Calculated properties

At the PBEsol+D3 level, the (11-20) surface plane of wurtzite MgSe (space group P63mc) (t_film = 6.3 Å) shows an electron affinity of 3.27 eV.
According to r2SCAN+D3(BJ), a (100) film of NaAlSi (about 8 Å thick) has an electron affinity of 3.22 eV.
At the LDA+U level, the (010) surface plane of TiGeO4 (space group Cmmm) (t_film = 6.4 Å) shows an electron affinity of 5.93 eV.
At the r2SCAN+D3(BJ) level, a 2D sheet of 3R-GaSe (thickness 1 layer) shows an electron affinity of 3.50 eV. In the lab, GaSe (phase not stated) shows an electron affinity of 3.35 eV.
At the PW91 level, the (110) surface plane of NbN (space group I41md) (t_film = 5.1 Å) shows an electron affinity of 2.90 eV.
According to r2SCAN+rVV10, the (110) surface plane of thortveitite-type Cd2As2O7 (space group C2/m) (t_film = 5.5 Å) has an electron affinity of 5.20 eV.
At the GGA-PBE level, a 2D sheet of Bi2ScSbSe2Te4 (remark: doubtful) shows an electron affinity of 4.53 eV.
According to GGA-PBE, a (110)-oriented slab of KF (ca. 11 Å thick, outermost potassium exchanged for silver) has an electron affinity of 4.28 eV.
At the MS2 level, a (100)-oriented slab of ZrO2 (ca. 8 Å thick, outermost oxygen exchanged for sulfur) shows an electron affinity of 5.11 eV.
At the GGA-PBE level, the (10-10) surface of wurtzite CdTe (space group P63mc) (16.2 Å film) shows an electron affinity of 4.22 eV. In the lab, CdTe (zinc blende, F-43m) shows an electron affinity of 4.28 eV (300 K).
According to PW91, the (110) surface plane of CsKTe3 (space group Cmc21) (t_film = 13.9 Å) has an electron affinity of 3.54 eV.
According to HSE06@PBE, the (001) surface plane of LiGaO2 (space group P41212) (t_film = 9.6 Å) has an electron affinity of 3.32 eV.
At the HSE level, a 2D sheet of Bi3SbSeSTe4 (remark: doubtful) shows an electron affinity of 4.26 eV.
At the GGA-PBEsol level, the (100) surface of YSc2In3N6 (space group C2/m) (13.9 Å film) shows an electron affinity of 3.01 eV.
At the r²SCAN level, the (110) surface of HfSnO4 (space group I41md) (4.8 Å film) shows an electron affinity of 5.15 eV.
At the WC level, the (110) surface plane of chalcopyrite ZnSnAs2 (t_film = 8.3 Å) shows an electron affinity of 4.43 eV.